DFT-PBEsol predicts that a Br dopant on a Se site (site 4 of 4) in monoclinic KLaGeSe4 (P21, No. 4) (substituted fraction x = 1/16) has a substitution energy E_sub of 0.18 eV. vdW-DF-C09 gives a (010)-oriented surface of orthorhombic Sc3AlN4 (Pmmn, No. 59) (11.1 Å slab) (remark: doubtful: it includes the strain energy of another functional's geometry) a surface energy σ of 1.59 J m⁻². DFT-r2SCAN gives a Si dopant on a B site in rhombohedral Ga4BAs5 (R3m, No. 160) (substituted fraction x = 1/4) an a of 3.934 Å, a c of 47.82 Å, a mean dopant-site bond length (CN = 4) of 2.505 Å and an atomic volume change ΔΩ/Ω0 of 1.943 %. optB86b-vdW predicts that a sheet of HfZrNbS6 (P312) (2 layers) has a workfunction of 5.56 eV. optPBE-vdW gives CrPO5 (P4/n) a cell volume per atom of 11.7 Å³ per atom. rev-vdW-DF2 gives a two-dimensional structure of hexagonal Ag2BrI (P63mc, No. 186) (number of layers: 3) (remark: doubtful) an ionization potential of 6.24 eV. r2SCAN+rVV10 gives trigonal MoVSe2Te2 (P3m1, No. 156) a N(E) within ~0.4 eV of EF of 0.228 states/eV per atom, a spin polarization around the Fermi energy of 14.53 % and a largest local spin magnetic moment μ_spin of 1.126 μB. DFT-HSE06 predicts that the (110) surface of MgCd4O5 (I4/mmm) (4.6 Å film) has an ionization potential of 5.26 eV. DFT-HSE06 predicts that a Si dopant on a S site (site 4 of 5) in monoclinic zinc(II) sulfide (Cm, No. 8) (substituted fraction x = 1/20) (remark: doubtful) has a calculated largest energy gap near the Fermi level of 1.320 eV, a net μ_spin per cell of 0.500 μB and a largest local spin magnetic moment μ_spin of 0.143 μB. Experimentally, undoped ZnS (phase not stated) has a band gap of 3.66 eV (300 K). rVV10 gives a Zn dopant on a Ga site in monoclinic gallium(II) iodide (C2/m, No. 12) (substituted fraction x = 1/8) an a of 10.34 Å, a cell length b of 8.623 Å, a c of 5.469 Å, a mean dopant-site bond length (CN = 4) of 2.634 Å and an atomic volume change ΔΩ/Ω0 of -0.863 %. TM predicts that a neutral As-on-N antisite in orthorhombic In3GaN2As2 (Cmm2, No. 35) (32-atom simulation cell, with respect to the elemental phases) (remark: doubtful: it includes the strain energy of another functional's geometry) has a formation energy of -0.89 eV. SevenNet-l3i5 (machine-learned potential) predicts that a neutral C interstitial in Ti4Rh3 (R-3) (28-atom cell, Rh-rich) has a formation energy of -0.44 eV. r2SCAN+SOC gives a (10-10)-oriented surface of trigonal In2AlPAs2 (P-3m1, No. 164) (13.4 Å slab) a N(E) within ~0.2 eV of EF of 0.228 states/eV per atom. SCAN+rVV10 gives a Pb dopant on an In site (6-fold site) in a sheet of In3Se4 (substituted fraction x = 1/12) (remark: doubtful) a workfunction of 5.18 eV. r2SCAN+rVV10 gives a (10-10)-oriented surface of wurtzite cadmium(II) telluride (15.8 Å slab) (remark: doubtful: it includes the strain energy of another functional's geometry) a surface energy σ of 0.33 J m⁻². DFT-PBEsol gives triclinic Ir8Te9S3 (P1, No. 1) a formation energy per atom of -0.12 eV per atom. LDA+SOC gives the (001) surface of InSn2 (I4/mmm) (22.1 Å film) (remark: doubtful: it includes the strain energy of another functional's geometry) a surface energy σ of 0.53 J m⁻². MS0 predicts that trigonal YGa3Al2 (P-3m1, No. 164) (remark: doubtful: it includes the strain energy of another functional's geometry) has a formation energy per atom of -0.38 eV per atom. PET-OMat-S (machine-learned potential) gives orthorhombic CaPdAs2 (Cmcm, No. 63) a cell volume per atom of 21.2 Å³ per atom. DFT-HSE06 predicts that the (10-10) surface of KRhSe2 (P-3m1) (16.5 Å film) has a surface energy σ of 0.46 J m⁻². rev-vdW-DF2 predicts that the (101) surface of Rh3Si (I4/mcm) (10.8 Å film) has a N(E) within ~0.2 eV of EF of 0.962 states/eV per atom. DFT-r2SCAN gives a (11-20)-oriented surface of hexagonal FrScSe2 (P63/mmc, No. 194) (4.0 Å slab) a surface energy σ of 0.19 J m⁻². r2SCAN+rVV10 predicts that a Sn dopant on a Sb site in trigonal RaSb2O6 (P-31m, No. 162) (substituted fraction x = 1/12) has a calculated largest energy gap near the Fermi level of 3.369 eV and a calculated electronic gap between occupied and empty levels of 0.000 eV. DFT-r2SCAN predicts that Al substituting for Ge (site 1 of 3) in GeSiCSn (Cm) (1 in 6) has a N(E) within ~0.4 eV of EF of 0.125 states/eV per atom.